r²SCAN+D3(BJ) gives tetragonal ZnSc₂ZrN₄ in I-4, no. 82 a theoretical smallest direct gap of 3.139 eV.
AM05 predicts that tetragonal MgInAlSe₄ in I-4, no. 82 has a theoretical smallest direct gap of 1.877 eV.
DFT (PBEsol) gives trigonal ordered Li₃As₀.₅P₀.₅ in P-3m1, no. 164 ((2+2) SL) a volume of 15.0 Å³ per atom.
PET-MAD-S 1.6+D3(BJ) (machine-learned potential) gives rhombohedral Li₃MoO₃F₃ in R3, no. 146 (+2% biaxial (0001) strain at constant perpendicular cell length) an energy relative to the unstrained cell of 4.037 meV/atom and a mean in-plane stress, positive in tension of 3.034 GPa.
r²SCAN+D3(BJ)-ATM gives MgCd3SeS3 in R3m a mean electronic relative permittivity of 5.148 and a long-wavelength refractive index (mean over directions) of 2.269.
DFT (PBEsol) predicts that tetragonal YAlO₂S in P4mm, no. 99 (remark: doubtful) has a hole mass (harmonic mean over directions) of 0.765 m_e.
DFT (PBEsol) predicts that orthorhombic ordered Sn₀.₅Si₂.₅C in Amm2, no. 38 has a lowest optical phonon at the zone centre (negative if imaginary) of 87.30 cm⁻¹.
DFT (PBEsol) gives trigonal Ta₂CN in P3m1, no. 156 (remark: without LO-TO splitting) a highest zone-center phonon of 689 cm⁻¹.
HISS predicts that orthorhombic tungsten monoboride (uniaxially strained by +2.4% along [010]) has a lowest optical phonon at the zone centre (negative if imaginary) of 147.3 cm⁻¹.
optB86b-vdW predicts that tetragonal Ti₃C₂N in I4/mmm, no. 139 has a volume of 9.9 Å³ per atom.
r²SCAN+D4 predicts that tetragonal Bi₃O₄Cl in P4/mmm, no. 123 (cell parameters taken from Bi₃O₄Br) has a static dielectric constant of 44.4.
rVV10 gives rhombohedral ZrSn₂Te₆ in R-3, no. 148 (remark: doubtful: it relaxed to a cell whose proportions differ from the given one's by over 8%) a density of states within about 0.2 eV of the Fermi level of 0.823 states/eV per atom.
SevenNet-l3i5 (machine-learned potential) predicts that orthorhombic VSi₂ (vanadium disilicide) in Fddd, no. 70 (-1.5% biaxial strain parallel to (100)) (remark: without LO-TO splitting) has a highest zone-center phonon of 460 cm⁻¹.
r2SCAN meta-GGA gives tetragonal ordered Mg₀.₄Cd₀.₆Te in I-4m2, no. 119 (uniaxially strained by +0.8% along [100]) a lowest optical phonon at the zone centre (negative if imaginary) of 30.47 cm⁻¹, a mean electronic relative permittivity of 6.313 and a long-wavelength refractive index (mean over directions) of 2.513.
r2SCAN meta-GGA gives cubic BaSrFe₂C₆ in Fm-3m, no. 225 a magnetic moment of 0.74 μB per atom.
r²SCAN+D3(BJ)-ATM gives Cs4AuAgAs2 in C2/m a volume of 35.9 Å³ per atom.
r2SCAN meta-GGA gives tetragonal B₂NP in I-42d, no. 122 a hole mass (harmonic mean over directions) of 0.816 m_e.
r2SCAN meta-GGA predicts that orthorhombic SrO₂ (strontium peroxide) in Cmcm, no. 63 (ε = -3% along [100], all other strain components zero) has an energy relative to the unstrained cell of 3.152 meV/atom and a uniaxial stress, positive in tension of -1.964 GPa.
SevenNet-0 (machine-learned potential) predicts that CaGa2SiP4 in I-42m has a volume of 22.3 Å³ per atom.
r2SCAN meta-GGA gives cubic ordered Mg₀.₅Zn₀.₅La in Fm-3m, no. 225 a density of states within about 0.2 eV of the Fermi level of 0.969 states/eV per atom, a mean Fermi velocity of 3.517 10⁵ m/s, a Drude plasma energy (mean over directions) of 3.667 eV and a resistivity times mean free path, ρλ (mean over directions) of 15.62 10⁻¹⁶ Ω m².
DFT (PBEsol) predicts that orthorhombic Mg₂Pd₂Ga in Immm, no. 71 has a lowest optical phonon at the zone centre (negative if imaginary) of 73.33 cm⁻¹.
SevenNet-0 (machine-learned potential) gives PbSnSSe in R3m (-1% biaxial strain in the (0001) plane) a volume of 27.5 Å³ per atom.
revTPSS gives rhombohedral K₃Cu₃P₂ in R-3m, no. 166 (pressurized to 4 GPa) a theoretical smallest direct gap of 1.162 eV.
PET-OMAD-S+D3(BJ) (machine-learned potential) predicts that orthorhombic Be₂Hg₂STe₃ in Pmm2, no. 25 (-3% biaxial strain parallel to (001)) (remark: without LO-TO splitting) has a highest zone-center phonon of 535 cm⁻¹.
DFT (PBEsol) predicts that RuCo2NiSi8 in P4/mmm (+3% biaxial strain in the (001) plane) has a density of states within about 0.4 eV of the Fermi level of 0.392 states/eV per atom and a mean in-plane stress, positive in tension of 4.029 GPa.
HSE06 hybrid DFT predicts that CdCo2O3 in P3m1 (remark: not the ground state) has a magnetic moment of 1.00 μB per atom.
optB88-vdW predicts that rhombohedral TiNBr (titanium nitride bromide) in R-3m, no. 166 (uniaxially strained by -1% along [11-20]) has a theoretical band gap of 0.56 eV.
r²SCAN+D3(BJ) gives triclinic Hg₃As₂BrCl in P1, no. 1 an electron effective mass of 0.31 electron masses.
DFT (PBEsol) predicts that MnP-type PdSi in Pnma (-2.4% uniaxial strain along [001]) has a density of states within about 0.2 eV of the Fermi level of 0.263 states/eV per atom, an energy relative to the unstrained cell of 2.983 meV/atom and a uniaxial stress, positive in tension of -2.737 GPa.
DFT-LDA gives HgSnAs2 in I-42d a volume of 27.3 Å³ per atom.
r2SCAN meta-GGA gives orthorhombic SrPbSb₂O₄Cl₂ in Amm2, no. 38 a volume of 19.0 Å³ per atom.
DFT-LDA gives tetragonal VTaRh₆ in P4/mmm, no. 123 a density of states within about 0.2 eV of the Fermi level of 0.515 states/eV per atom.